## ordered Ge1.5Si1.5C (P3m1)
vdW-DF-cx results
density of states within about 0.4 eV of the Fermi energy: 0.137 states/eV per atom